Relaxed structures from a DFT study of Zn on Al's site near the interface of amorphous Al2O3 on amorphous InGaZnO4

They can include metastable forms and reference structures, such as a clean host or a free molecule. Learned potentials proposed many of the starting structures, and made any amorphous part.

A periodic cell (Al51Ga20In20O158Zn21, charge -1), relaxed in r2SCAN:
270
Lattice="11 0 0 0 11 0 0 0 25.6374" pbc="T T T"
Ga 8.292 3.739 0.326
O 7.593 9.486 0.257
O 0.293 9.923 0.26
In 2.575 3.947 0.503
Zn 6.899 0.248 0.633
Zn 3.591 0.527 0.69
O 5.724 7.182 0.668
Ga 5.704 5.298 1.099
O 8.98 5.316 1.089
In 3.592 7.51 1.091
O 1.399 7.712 1.133
In 9.43 9.093 1.106
O 5.878 3.227 1.187
In 10.958 6.137 1.164
O 3.848 5.386 1.318
O 3.102 2.202 1.624
O 9.073 2.648 1.62
O 3.377 9.771 1.568
Zn 10.974 2.884 1.656
O 0.421 0.969 1.765
Zn 1.507 9.637 1.843
O 5.741 0.288 2.239
O 0.934 4.459 2.175
Ga 5.839 2.081 2.57
O 9.692 7.506 2.552
O 8.873 10.537 2.584
O 6.429 5.543 2.88
Zn 8.481 5.772 2.96
O 4.374 7.693 3.09
Ga 10.449 0.285 3.16
Ga 2.895 2.001 3.42
In 4.385 9.876 3.436
Zn 8.875 2.812 3.54
O 0.474 9.695 3.509
O 1.151 6.702 3.689
O 7.19 1.984 3.825
O 4.642 2.657 3.886
Zn 5.051 4.667 4.015
Ga 1.386 4.852 3.955
Ga 10.813 7.937 3.97
O 2.971 0.318 4.091
O 1.678 2.974 4.339
O 9.351 4.509 4.251
Zn 2.966 7.1 4.298
In 6.114 7.322 4.301
In 7.558 10.901 4.303
O 6.16 9.391 4.386
O 10.119 1.44 4.539
O 3.251 5.158 4.555
O 7.991 6.89 5.047
Zn 1.71 10.14 5.013
O 3.085 8.816 5.141
Ga 5.737 2.354 5.516
O 6.228 4.155 5.54
Zn 0.114 2.881 5.625
O 8.896 10.098 5.709
O 0.852 4.85 5.849
O 10.735 8.061 5.762
O 6.631 0.855 6.01
In 8.312 4.963 5.977
O 5.122 6.781 6.11
In 2.792 3.975 6.33
O 4.129 2.256 6.54
Zn 0.347 6.471 6.731
In 8.773 8.21 6.686
O 0.975 10.676 6.723
In 9.925 0.492 6.842
In 3.976 8.256 6.963
Zn 2.754 0.856 7.097
O 1.483 2.478 7.135
O 9.71 2.615 7.059
Zn 5.667 5.354 7.385
O 9.471 6.221 7.386
O 4.213 10.344 7.361
O 1.855 7.58 7.575
O 7.445 4.436 7.814
O 7.046 8.758 7.818
Ga 0.898 9.178 7.842
In 6.405 10.793 7.76
O 3.999 4.463 7.963
O 8.428 0.379 8.364
O 10.182 8.872 8.45
In 8.064 2.558 8.532
Ga 4.383 2.687 8.503
O 6.046 1.871 8.597
In 0.265 3.046 8.77
Zn 8.581 5.503 9.031
O 3.32 1.148 9.082
O 4.235 8.27 9.085
O 10.939 0.991 9.192
O 5.936 6.066 9.279
O 1.968 9.7 9.326
Ga 3.881 10.16 9.266
Zn 2.284 7.504 9.56
O 9.495 3.827 9.654
In 6.345 8.101 9.681
O 1.756 3.881 9.935
O 5.677 10.397 9.893
Zn 1.605 0.502 9.989
Ga 10.02 7.887 10.05
O 8.343 7.039 10.226
In 9.375 0.173 10.328
O 0.501 6.862 10.306
O 4.568 3.381 10.355
Ga 4.741 5.246 10.381
Zn 6.012 1.376 10.537
O 7.93 1.74 10.595
O 3.227 6.341 10.776
Ga 2.905 2.958 11.153
O 9.725 9.324 11.204
O 2.174 1.35 11.586
In 1.207 5.234 11.555
In 9.187 2.959 11.724
O 3.417 9.339 11.742
O 5.465 5.899 12.048
Zn 7.598 6.336 12.025
Ga 4.236 7.485 11.959
O 5.917 8.451 11.967
O 0.155 3.354 12.145
O 10.083 0.901 12.233
O 5.161 1.217 12.232
Zn 5.052 10.311 12.269
O 2.85 4.154 12.536
O 8.249 4.627 12.518
Ga 0.806 1.371 12.821
Ga 9.795 9.035 13.028
O 8.311 7.832 13.228
Ga 2.284 9.17 13.227
Zn 4.355 4.85 13.44
O 0.359 5.694 13.393
O 0.528 8.356 13.361
O 3.241 7.397 13.469
O 7.833 2.131 13.633
Ga 5.97 1.974 13.655
O 1.515 10.817 13.734
Ga 6.681 8.469 13.788
O 5.892 3.784 13.985
Zn 10.909 3.995 14.073
Al 7.713 4.052 14.106
O 6.248 10.225 14.064
O 0.442 2.095 14.473
Al 0.583 6.977 14.49
O 9.494 10.066 14.521
In 9.37 1.221 14.864
O 7.431 5.626 15.035
O 9.211 3.64 15.054
O 3 9.255 15.08
O 5.72 7.642 15.229
O 4.1 5.709 15.312
Al 3.551 7.523 15.289
O 5.325 1.472 15.364
O 10.179 7.274 15.52
Al 1.824 10.512 15.48
O 1.894 6.71 15.604
O 2.986 3.37 15.743
Al 6.196 10.96 15.677
Al 5.792 5.761 15.833
Al 9.808 9.025 15.948
Al 8.641 6.516 16.027
Al 1.267 2.476 16.119
Al 2.381 5.024 16.057
O 7.833 0.378 16.241
O 0.622 4.228 16.177
O 2.177 0.984 16.306
O 8.184 8.286 16.335
O 0.416 9.732 16.341
Al 4.549 2.784 16.368
O 10.476 1.88 16.736
O 5.702 4.141 16.749
Al 9.749 3.586 16.793
O 5.517 9.774 16.79
Al 6.514 8.256 16.934
O 8.889 5.201 17.227
O 3.882 7.697 17.249
O 8.008 2.851 17.401
O 6.606 6.43 17.385
Al 7.216 4.382 17.651
Al 7.877 1.173 17.83
O 2.503 5.239 17.824
Al 4.162 9.335 17.836
O 2.723 10.212 17.787
O 4.272 1.965 17.9
Al 2.609 1.071 18.148
O 1.535 2.599 18.096
Al 0.968 9.634 18.056
Al 2.7 6.898 18.329
O 1.352 7.985 18.524
O 10.296 3.57 18.591
Al 1.125 4.332 18.621
O 10.188 9.134 18.597
O 6.444 0.535 18.652
Al 10.842 1.813 18.664
O 6.735 8.535 18.715
O 0.828 0.23 18.862
O 9.265 0.847 18.858
O 0.107 5.799 18.893
Al 9.444 5.107 19.245
Al 7.187 6.826 19.171
Al 10.69 7.489 19.282
O 7.43 4.817 19.359
O 8.927 6.886 19.368
Al 5.095 1.551 19.457
O 4.543 9.365 19.64
Al 9.468 10.318 19.693
Al 6.362 9.997 19.799
O 3.334 0.943 19.895
O 3.43 6.772 19.94
O 1.86 4.279 20.339
O 5.977 2.839 20.443
O 5.921 6.437 20.372
O 0.427 1.937 20.483
O 7.972 10.164 20.529
Al 0.945 0.222 20.742
Al 6.137 4.666 20.798
Al 4.815 7.803 20.752
O 5.557 0.39 20.887
O 2.06 9.791 20.873
Al 3.743 10.521 20.936
O 9.753 4.762 20.972
O 0.113 7.508 21.013
Al 2.931 5.505 21.057
O 10.421 10.391 21.13
Al 1.297 3.031 21.476
O 6.165 8.81 21.496
O 4.361 4.604 21.635
Al 6.587 1.693 21.809
Al 0.05 5.815 21.832
Al 1.66 8.2 21.791
O 3.594 8.242 22.029
O 1.818 6.298 22.174
Al 7.579 9.625 22.155
O 8.259 2.361 22.251
O 7.182 4.882 22.311
Al 8.864 4.211 22.405
O 2.688 2.479 22.509
O 0.994 0.482 22.567
O 0.434 3.996 22.646
O 3.857 10.946 22.756
Al 4.136 3.401 22.919
Al 10.601 10.258 22.907
O 6.986 0.124 23.014
O 9.045 9.091 23.021
O 5.614 2.446 23.117
O 9.795 5.964 23.126
Al 2.468 0.875 23.324
O 0.757 8.868 23.299
O 5.023 6.443 23.626
Al 4.149 7.915 23.649
Al 6.579 5.772 23.729
Al 5.343 10.832 23.723
Al 9.278 7.482 23.794
Al 8.7 1.729 23.869
O 9.991 0.539 24.213
O 9.311 3.548 24.209
O 7.58 7.175 24.214
Al 0.097 3.942 24.339
O 5.368 9.134 24.27
O 4.061 3.5 24.689
O 2.834 8.055 24.777
O 2.162 0.55 24.988
Al 5.716 2.672 25.015
Al 1.052 8.402 25.03
O 6.694 4.607 25.101
O 5.188 0.837 25.185
O 7.5 1.96 25.176
O 1.004 5.154 25.215
Al 6.569 8.234 25.226
O 10.264 7.682 25.26
O 0.577 2.583 25.358
Al 0.455 0.752 25.528

A periodic cell (Al51Ga20In20O158Zn21, charge +1), relaxed in r2SCAN:
270
Lattice="11 0 0 0 11 0 0 0 25.6374" pbc="T T T"
O 7.575 9.487 0.23
O 0.278 9.922 0.249
Ga 8.299 3.761 0.321
In 2.576 3.957 0.504
Zn 6.947 0.259 0.69
Zn 3.548 0.549 0.686
O 5.707 7.191 0.664
Ga 5.695 5.306 1.085
O 8.972 5.338 1.101
In 3.58 7.52 1.085
O 1.393 7.725 1.141
In 9.412 9.094 1.062
O 5.853 3.235 1.183
In 10.953 6.149 1.174
O 3.841 5.392 1.329
O 9.084 2.671 1.617
Zn 10.989 2.901 1.647
O 3.344 9.823 1.605
O 3.088 2.21 1.653
O 0.41 0.977 1.751
Zn 1.467 9.648 1.848
O 0.933 4.479 2.192
O 5.831 0.297 2.365
O 9.645 7.551 2.546
O 8.794 10.611 2.471
Ga 5.8 2.129 2.584
O 6.398 5.561 2.877
Zn 8.453 5.82 2.959
Ga 10.367 0.313 3.096
O 4.303 7.707 3.095
Ga 2.847 2.037 3.449
Zn 8.855 2.889 3.515
O 0.4 9.739 3.504
In 4.276 9.89 3.497
O 1.051 6.725 3.724
O 7.159 2.11 3.84
O 4.599 2.701 3.903
Zn 4.987 4.71 3.979
Ga 1.339 4.882 3.984
Ga 10.735 7.993 3.982
In 7.375 10.931 4.134
O 2.922 0.379 4.185
O 9.361 4.562 4.268
Zn 2.874 7.133 4.272
In 6.041 7.334 4.293
O 1.639 3.018 4.382
O 10.108 1.482 4.497
O 6.026 9.398 4.481
O 3.207 5.202 4.581
O 7.933 6.907 5.015
Zn 1.603 10.204 5.034
O 2.958 8.847 5.129
Ga 5.723 2.438 5.51
O 8.764 10.072 5.481
O 6.167 4.254 5.557
Zn 0.13 2.965 5.669
O 10.658 8.144 5.787
O 0.853 4.917 5.916
O 6.601 0.914 5.957
In 8.29 5.005 5.972
O 5.059 6.83 6.124
In 2.803 4.072 6.397
In 9.763 0.557 6.484
O 4.149 2.36 6.604
In 8.667 8.25 6.597
Zn 0.29 6.548 6.74
O 0.829 10.775 6.728
In 3.886 8.303 6.928
Zn 2.752 0.942 7.073
O 9.735 2.642 7.05
O 1.512 2.551 7.203
O 4.157 10.403 7.301
Zn 5.653 5.385 7.35
O 9.407 6.311 7.402
O 1.75 7.695 7.6
In 6.356 10.831 7.671
O 7.446 4.426 7.804
O 7.044 8.822 7.804
Ga 0.81 9.303 7.873
O 8.437 0.425 8.148
O 3.992 4.525 8.085
In 8.078 2.556 8.532
Ga 4.391 2.709 8.581
O 10.115 9.066 8.616
O 6.062 1.896 8.672
In 0.22 3.051 8.78
Zn 8.533 5.524 9.032
O 4.197 8.327 9.048
O 3.322 1.165 9.1
O 5.944 6.117 9.229
Ga 3.877 10.227 9.203
O 1.954 9.778 9.327
O 10.941 1.146 9.581
Zn 2.27 7.647 9.564
O 9.447 3.824 9.687
In 6.318 8.149 9.653
O 5.694 10.391 9.81
In 9.355 10.936 9.998
Zn 1.658 0.546 10.076
O 1.628 3.878 10.091
Ga 9.989 7.917 10.119
O 8.329 7.069 10.236
Ga 4.687 5.282 10.259
O 0.508 6.96 10.345
O 4.48 3.428 10.418
Zn 6.115 1.252 10.566
O 8.06 1.523 10.571
O 3.198 6.396 10.735
Ga 2.862 3.019 11.285
O 9.772 9.374 11.298
In 1.265 5.431 11.584
O 2.202 1.374 11.703
In 9.21 2.839 11.734
O 3.384 9.33 11.8
Ga 4.255 7.499 11.93
O 5.91 8.481 11.935
O 5.461 5.912 11.957
Zn 7.58 6.266 11.983
O 5.151 1.217 12.207
O 0.148 3.59 12.19
O 8.226 4.54 12.433
Zn 4.997 10.315 12.358
O 2.79 4.272 12.623
O 10.099 1.06 12.698
Ga 0.913 1.172 12.973
Ga 9.785 8.957 13.097
O 8.309 7.761 13.212
Ga 2.305 9.066 13.299
Zn 4.399 4.921 13.382
O 0.541 8.258 13.42
O 0.261 5.727 13.451
O 3.293 7.315 13.463
Ga 5.894 2.023 13.644
O 7.738 2.128 13.613
Ga 6.692 8.435 13.753
O 1.527 10.697 13.881
O 5.884 3.835 14
O 6.238 10.184 14.04
Zn 0.188 3.981 14.055
Al 7.759 4.011 14.056
O 0.955 2.325 14.376
Al 0.578 6.949 14.645
O 9.511 9.973 14.584
In 9.288 1.142 14.753
O 9.325 3.544 14.925
O 7.506 5.568 15.01
O 3.113 9.198 15.079
O 5.743 7.591 15.198
O 5.32 1.443 15.348
O 4.159 5.677 15.331
Al 3.662 7.482 15.291
O 1.979 6.707 15.62
Al 1.951 10.409 15.636
Al 6.186 10.923 15.645
O 10.196 7.233 15.664
O 3.085 3.365 15.815
Al 5.865 5.668 15.79
O 0.716 4.275 15.947
Al 2.522 5.029 16.045
Al 1.41 2.493 16.118
Al 8.618 6.491 16.091
Al 9.825 8.995 16.053
O 7.824 0.333 16.199
O 2.26 0.969 16.302
O 8.178 8.273 16.34
Al 4.614 2.735 16.404
O 0.475 9.655 16.367
O 10.57 1.854 16.57
Al 9.71 3.478 16.711
O 5.756 4.089 16.759
O 5.525 9.74 16.77
Al 6.513 8.219 16.918
O 8.916 5.102 17.192
O 8.042 2.77 17.335
O 6.689 6.385 17.333
O 3.944 7.644 17.27
Al 7.26 4.304 17.653
O 2.74 10.148 17.685
Al 7.885 1.097 17.797
O 2.49 5.205 17.817
Al 4.199 9.29 17.844
O 4.311 1.917 17.924
O 1.567 2.598 18.047
Al 0.989 9.58 18.081
Al 2.647 1.039 18.154
Al 2.734 6.86 18.339
O 10.333 3.514 18.499
O 1.377 7.936 18.542
Al 10.884 1.769 18.605
O 10.199 9.095 18.568
O 6.47 0.486 18.65
Al 1.165 4.293 18.683
O 6.728 8.485 18.702
O 0.893 0.21 18.819
O 9.32 0.785 18.765
O 0.128 5.742 18.898
Al 7.202 6.78 19.148
Al 9.461 5.043 19.213
O 7.462 4.753 19.345
O 8.947 6.833 19.299
Al 10.701 7.438 19.267
Al 5.122 1.499 19.479
O 4.543 9.329 19.634
Al 9.475 10.283 19.674
Al 6.374 9.946 19.805
O 3.342 0.883 19.889
O 3.454 6.721 19.946
O 5.942 6.385 20.345
O 0.456 1.924 20.426
O 1.888 4.238 20.362
O 5.994 2.795 20.454
O 7.988 10.148 20.52
Al 0.974 0.208 20.716
Al 4.837 7.755 20.749
Al 6.149 4.621 20.802
O 2.062 9.761 20.85
O 5.565 0.343 20.887
O 9.766 4.717 20.946
O 0.109 7.478 20.999
Al 3.756 10.467 20.957
Al 2.951 5.473 21.083
O 10.447 10.375 21.092
Al 1.293 2.988 21.492
O 6.194 8.769 21.463
O 4.382 4.571 21.646
Al 6.598 1.653 21.83
Al 0.052 5.785 21.825
Al 1.66 8.182 21.784
O 3.607 8.24 22.011
O 1.819 6.285 22.166
Al 7.582 9.608 22.153
O 8.266 2.342 22.26
O 7.188 4.859 22.308
Al 8.87 4.195 22.399
O 1 0.491 22.531
O 2.695 2.461 22.511
O 0.429 3.977 22.642
O 3.864 10.93 22.768
Al 4.146 3.371 22.931
Al 10.607 10.254 22.882
O 6.981 0.099 23.014
O 9.061 9.082 23.001
O 5.611 2.397 23.136
O 9.784 5.947 23.096
Al 2.469 0.858 23.316
O 0.767 8.87 23.282
O 5.024 6.44 23.604
Al 4.146 7.912 23.642
Al 6.58 5.763 23.718
Al 9.278 7.468 23.777
Al 5.346 10.833 23.756
Al 8.709 1.732 23.884
O 10.003 0.539 24.195
O 9.313 3.549 24.214
O 7.579 7.171 24.201
Al 0.101 3.943 24.341
O 5.362 9.125 24.256
O 4.063 3.482 24.697
O 2.83 8.055 24.773
O 2.146 0.538 24.976
Al 5.717 2.65 25.032
Al 1.047 8.404 25.022
O 6.697 4.612 25.104
O 5.197 0.816 25.243
O 7.505 1.957 25.191
O 0.998 5.158 25.221
O 10.271 7.671 25.239
Al 6.561 8.228 25.212
O 0.587 2.586 25.354
Al 0.443 0.753 25.516

A periodic cell (Al51Ga20In20O158Zn21, charge +1), relaxed in r2SCAN:
270
Lattice="11 0 0 0 11 0 0 0 25.6374" pbc="T T T"
O 7.586 9.487 0.243
Ga 8.29 3.745 0.319
O 0.281 9.924 0.255
In 2.577 3.957 0.509
Zn 6.922 0.25 0.675
Zn 3.552 0.544 0.684
O 5.715 7.187 0.659
Ga 5.701 5.305 1.091
O 8.982 5.319 1.087
In 3.59 7.521 1.087
O 1.401 7.723 1.133
In 9.421 9.096 1.086
O 5.871 3.231 1.187
In 10.962 6.145 1.161
O 3.847 5.393 1.329
O 3.097 2.207 1.643
O 9.075 2.669 1.63
O 3.364 9.811 1.595
Zn 10.982 2.893 1.653
O 0.407 0.974 1.764
Zn 1.488 9.645 1.843
O 0.936 4.47 2.179
O 5.835 0.289 2.348
O 9.669 7.524 2.542
O 8.831 10.575 2.539
Ga 5.829 2.113 2.585
O 6.421 5.556 2.878
Zn 8.471 5.793 2.948
Ga 10.406 0.299 3.141
O 4.351 7.708 3.091
Ga 2.878 2.025 3.44
Zn 8.877 2.846 3.542
O 0.436 9.716 3.502
In 4.329 9.889 3.478
O 1.106 6.715 3.699
O 7.173 2.077 3.858
O 4.627 2.692 3.899
Zn 5.02 4.7 3.99
Ga 1.363 4.871 3.966
Ga 10.775 7.961 3.968
O 2.955 0.363 4.164
In 7.449 10.924 4.213
O 9.365 4.541 4.252
Zn 2.924 7.122 4.274
In 6.089 7.339 4.301
O 1.661 3.003 4.359
O 10.118 1.453 4.545
O 6.076 9.405 4.477
O 3.232 5.187 4.567
O 7.971 6.91 5.041
Zn 1.648 10.173 5.017
O 3.017 8.837 5.128
Ga 5.747 2.41 5.514
Zn 0.136 2.92 5.643
O 6.194 4.229 5.564
O 8.811 10.092 5.607
O 10.706 8.109 5.765
O 0.856 4.89 5.883
O 6.659 0.919 6.011
In 8.321 4.998 5.969
O 5.089 6.805 6.113
In 2.807 4.046 6.363
O 4.15 2.332 6.572
In 9.829 0.527 6.666
Zn 0.334 6.523 6.728
In 8.74 8.24 6.657
O 0.906 10.745 6.721
In 3.943 8.292 6.931
Zn 2.764 0.907 7.052
O 9.73 2.64 7.059
O 1.517 2.537 7.174
Zn 5.667 5.366 7.346
O 4.209 10.386 7.316
O 9.454 6.259 7.394
O 1.819 7.649 7.579
In 6.416 10.818 7.724
O 7.456 4.432 7.804
O 7.045 8.794 7.809
Ga 0.858 9.25 7.84
O 3.993 4.508 8.053
O 8.461 0.407 8.32
In 8.069 2.556 8.529
Ga 4.38 2.698 8.537
O 10.153 8.931 8.475
O 6.048 1.895 8.642
In 0.233 3.065 8.748
Zn 8.55 5.528 9.022
O 3.325 1.158 9.076
O 4.223 8.308 9.062
O 5.947 6.095 9.231
Ga 3.89 10.207 9.207
O 1.97 9.748 9.314
O 10.956 1.081 9.356
Zn 2.282 7.619 9.553
O 9.473 3.845 9.676
In 6.333 8.135 9.655
O 5.679 10.402 9.868
Zn 1.647 0.548 9.998
Ga 9.997 7.932 10.049
O 1.637 3.877 10.07
O 8.335 7.07 10.223
In 9.385 0.162 10.314
Ga 4.695 5.264 10.265
O 0.511 6.962 10.345
O 4.492 3.405 10.397
Zn 6.034 1.334 10.55
O 7.958 1.699 10.605
O 3.199 6.37 10.735
Ga 2.867 3.007 11.252
O 9.758 9.356 11.252
O 2.184 1.365 11.644
In 1.266 5.418 11.573
In 9.18 2.972 11.715
O 3.396 9.314 11.784
Ga 4.249 7.482 11.932
O 5.45 5.893 11.965
Zn 7.561 6.321 11.979
O 5.917 8.452 11.952
O 5.141 1.214 12.227
O 0.137 3.577 12.19
O 10.097 1 12.34
Zn 5.028 10.305 12.289
O 8.223 4.621 12.483
O 2.787 4.234 12.614
Ga 0.867 1.161 12.877
Ga 9.786 8.957 13.056
O 8.305 7.787 13.226
Ga 2.297 9.071 13.269
Zn 4.396 4.88 13.385
O 0.278 5.717 13.444
O 0.529 8.263 13.404
O 3.268 7.317 13.457
Ga 5.938 1.99 13.645
O 7.795 2.13 13.607
Ga 6.683 8.448 13.774
O 1.496 10.706 13.827
O 5.894 3.802 13.989
O 6.246 10.201 14.045
Zn 0.128 3.975 14.054
Al 7.737 4.042 14.08
O 0.646 2.19 14.379
O 9.523 10.037 14.521
Al 0.566 6.954 14.625
In 9.318 1.187 14.787
O 9.283 3.582 14.964
O 7.466 5.594 15.025
O 3.067 9.203 15.064
O 5.715 7.607 15.208
O 4.136 5.675 15.315
Al 3.628 7.486 15.283
O 5.339 1.453 15.354
O 1.952 6.702 15.619
O 10.171 7.258 15.627
Al 1.904 10.421 15.591
Al 6.194 10.93 15.656
O 3.046 3.345 15.754
Al 5.832 5.707 15.813
O 0.698 4.251 15.935
Al 2.491 5.016 16.027
Al 9.796 9.027 15.99
Al 1.348 2.479 16.093
Al 8.602 6.511 16.083
O 7.837 0.339 16.21
O 2.212 0.971 16.277
O 8.157 8.302 16.311
Al 4.589 2.748 16.38
O 0.434 9.681 16.352
O 10.521 1.866 16.618
Al 9.682 3.504 16.742
O 5.723 4.113 16.761
O 5.508 9.753 16.773
Al 6.5 8.24 16.926
O 8.896 5.132 17.201
O 6.669 6.409 17.346
O 3.92 7.653 17.257
O 8.012 2.795 17.351
Al 7.231 4.33 17.659
O 2.716 10.162 17.681
Al 7.874 1.117 17.807
O 2.479 5.202 17.801
Al 4.171 9.301 17.836
O 4.283 1.93 17.901
O 1.543 2.604 18.033
Al 2.621 1.046 18.135
Al 0.963 9.594 18.068
Al 2.713 6.862 18.323
O 10.315 3.535 18.515
O 1.361 7.948 18.521
O 6.45 0.503 18.642
Al 10.863 1.784 18.619
O 10.192 9.111 18.589
Al 1.153 4.3 18.677
O 6.73 8.506 18.705
O 0.872 0.221 18.817
O 9.298 0.807 18.791
O 0.121 5.756 18.9
Al 9.449 5.063 19.225
Al 7.195 6.801 19.16
O 8.94 6.851 19.314
Al 10.695 7.455 19.27
O 7.448 4.776 19.351
Al 5.101 1.517 19.463
O 4.53 9.34 19.625
Al 9.463 10.298 19.683
Al 6.36 9.964 19.803
O 3.327 0.898 19.874
O 3.436 6.73 19.932
O 5.926 6.402 20.347
O 0.448 1.933 20.43
O 5.978 2.809 20.443
O 1.882 4.243 20.354
O 7.972 10.164 20.523
Al 0.963 0.214 20.716
Al 4.82 7.77 20.742
Al 6.137 4.636 20.803
O 2.057 9.771 20.85
O 5.547 0.359 20.878
Al 3.747 10.488 20.945
O 9.758 4.729 20.952
O 0.109 7.485 21.001
Al 2.943 5.482 21.073
O 10.437 10.386 21.101
Al 1.292 2.995 21.491
O 6.177 8.785 21.459
O 4.372 4.582 21.644
Al 6.587 1.665 21.82
Al 0.046 5.789 21.832
Al 1.658 8.192 21.787
O 3.597 8.236 22.012
O 1.811 6.289 22.163
Al 7.573 9.613 22.152
O 8.256 2.347 22.252
O 7.18 4.867 22.307
Al 8.86 4.197 22.4
O 0.995 0.498 22.531
O 2.693 2.467 22.511
O 0.428 3.982 22.641
O 3.856 10.934 22.762
Al 4.14 3.382 22.932
Al 10.601 10.261 22.887
O 6.973 0.108 23.007
O 9.051 9.085 23
O 5.607 2.411 23.129
O 9.782 5.954 23.103
Al 2.465 0.864 23.317
O 0.763 8.876 23.283
O 5.021 6.441 23.604
Al 4.148 7.915 23.641
Al 6.577 5.768 23.722
Al 5.34 10.835 23.746
Al 9.276 7.476 23.782
Al 8.703 1.73 23.874
O 9.996 0.538 24.196
O 9.309 3.546 24.206
O 7.577 7.174 24.203
Al 0.097 3.937 24.341
O 5.369 9.129 24.255
O 4.062 3.487 24.698
O 2.833 8.062 24.771
O 2.143 0.541 24.977
Al 5.716 2.657 25.029
Al 1.049 8.408 25.023
O 6.693 4.609 25.101
O 5.193 0.821 25.229
O 7.504 1.956 25.185
O 1.003 5.153 25.212
O 10.27 7.677 25.243
Al 6.567 8.233 25.217
O 0.572 2.581 25.359
Al 0.441 0.752 25.525
